Calculated properties

OFR2 gives Ir$_{4}$AlIn$_{2}$Sn$_{3}$ (No. 10) (remark: doubtful: it includes the strain energy of another functional's geometry) a ΔH$_{mix}$ relative to Ir$_{4}$In$_{3}$Sn$_{3}$ (P2/m) and Ir$_{4}$Al$_{3}$Sn$_{3}$ (P2/m) of -18.56 meV atom⁻¹. DFT (PBEsol) gives Cs2ZrCl4Br2 (C2/m) a volume per atom of 31.8 A^3/atom. vdW-DF-C09 predicts that TiV$_{3}$(100) (No. 129) (8.9 Å thick film) has a density of electronic states g(E) within roughly 0.2 eV on either side of the Fermi level of 1.278 states/eV per atom. vdW-DF3-opt2 predicts that Pb2SiGeO6 (Fm-3m) has a bulk modulus K of 188 GPa. DFT-LDA predicts that a neutral Sr monovacancy in SrHfO$_{3}$ (No. 148) (supercell size: 30 atoms) has a total magnetization of the cell of 2 Bohr magnetons and a maximum local spin moment of 0.172 Bohr magnetons. DFT (PBEsol) predicts that monoclinic Ga2SSeTe (Cc) has an electron effective mass m* of 0.22 m0. r2SCAN meta-GGA predicts that AuAl (P4/nmm) has a density of electronic states g(E) within roughly 0.2 eV on either side of the Fermi level of 0.265 states/eV per atom and a mean Fermi velocity ⟨v$_{F}$⟩ of 8.458 10⁵ m/s. HSE06 hybrid DFT predicts that a neutral Zn vacancy (site 3 of 3) in MgCd2Zn3Te6 (Pmm2) (24-atom cell, from the pure elements) (remark: doubtful: it includes the strain energy of another functional's geometry) has a formation energy E$_{f}$ of 3.38 eV. PET-OMat-S (machine-learned potential) gives a neutral Ni monovacancy (site 1 of 2) in Ni$_{2}$AgCuAl$_{6}$ (No. 156) (vs. pure elements, 40 atoms/cell) a formation energy E$_{f}$ of 1.92 eV. r2SCAN+rVV10 gives Sr$_{3}$As$_{2}$ (No. 71) (remark: doubtful: the gap is so narrow that the bands may be inverted) a harmonic mean of the directional hole effective masses of 0.737 m0. r2SCAN+rVV10 predicts that AgCuGa$_{4}$ (No. 123) has a density of electronic states g(E) within roughly 0.2 eV on either side of the Fermi level of 0.273 states/eV per atom. DFT (PBEsol) predicts that a (11-20) slab of ordered Hf$_{0.75}$Ti$_{0.25}$P (≈7 Å thick, P → Sb substitution at the outermost P sites) has a mean nearest-neighbour distance of 2.472 Å, an out-of-plane distance between the outermost atoms of 6.876 Å and a shortest interatomic distance between a substituted site and the remainder of the film of 2.698 Å. PBEsol+DMFT gives an Al-for-Ge substitution in MnGaGe (No. 129) (1 out of 8) (remark: doubtful: the result may owe much to the strain of another method's geometry) a largest paramagnetic-state d-shell local moment at long times of 2.248 Bohr magnetons and a highest instantaneous on-site magnetic moment of the d electrons of 2.786 Bohr magnetons. DFT (PBEsol) predicts that a Ru-for-Hf substitution in Hf$_{2}$Ge (No. 140) (1 out of 16) has a density of electronic states g(E) within roughly 0.4 eV on either side of the Fermi level of 0.498 states/eV per atom. DFT (PBEsol) predicts that the (11-20) surface of VMo3Ga2C2 (P3m1) (7.5 Å film) has a workfunction of 4.09 eV. GW (G₀W₀@r2SCAN) gives an In-for-Zn substitution in Zn$_{4}$P$_{6}$N$_{12}$O (No. 217) (1 out of 8) a calculated max. energy gap near E$_{F}$ of 1.784 eV and a calculated gap between the highest occupied and lowest unoccupied levels of 1.757 eV. HSE06 hybrid DFT gives CsKNaUCl$_{6}$ (No. 216) a calculated bandgap of 2.36 eV. HSE06 hybrid DFT gives ordered Mg$_{0.375}$Zn$_{0.625}$Se$_{0.5}$Te$_{0.5}$ (No. 6) a calculated max. energy gap near E$_{F}$ of 2.008 eV and a calculated gap between the highest occupied and lowest unoccupied levels of 2.008 eV. LAK predicts that an Ir-for-vanadium substitution in scheelite-type YVO$_{4}$ (25% Ir substitution) has a total magnetization of the cell of 2 Bohr magnetons and a maximum local spin moment of 1.194 Bohr magnetons. HSE06 hybrid DFT predicts that an Ag-for-In substitution in MgAuIn (No. 216) (1 out of 16) has a density of electronic states g(E) within roughly 0.4 eV on either side of the Fermi level of 0.381 states/eV per atom. r2SCAN+SOC predicts that a Ga-for-Ti substitution in A15 Ti$_{3}$Ir (1 out of 24) has a substitution energy E$_{sub}$ of -0.31 eV. HSE06 hybrid DFT gives Rb$_{2}$NaMnO$_{4}$(010) (No. 11) (5.9 Å thick film) an IP of 4.78 eV. BLYP gives Mg$_{4}$La$_{5}$Al (No. 123) a density of electronic states g(E) within roughly 0.2 eV on either side of the Fermi level of 1.017 states/eV per atom. r2SCAN meta-GGA gives Cu$_{3}$Al$_{5}$ (No. 12) a cell length a of 11.34 Å, a lattice constant b of 2.768 Å, a unit-cell parameter c of 8.764 Å, a ρ$_{calc}$ of 4.847 g/cc, a mean nearest-neighbour distance of 2.570 Å and a conventional-cell β of 125.8 degrees.